{"formula": "α-Al2O3", "sg": "R-3c", "case": "Mg on Al's site next to Zr on Al's site, in its lowest form at each charge", "xc": "HSEsol", "remark": "the supercell may bias an open shell's anisotropy; not checked against measurements", "slope of the formation energy with tensile biaxial strain in the (001) plane (charge +1, Fermi level at the valence band top) [meV/%]": -359, "slope of the formation energy with tensile strain under uniaxial stress along [100] (charge +1, Fermi level at the valence band top, minimum over orientations) [meV/%]": -142, "slope of the formation energy with tensile strain under uniaxial stress along [100] (charge +1, Fermi level at the valence band top, maximum over orientations) [meV/%]": -117}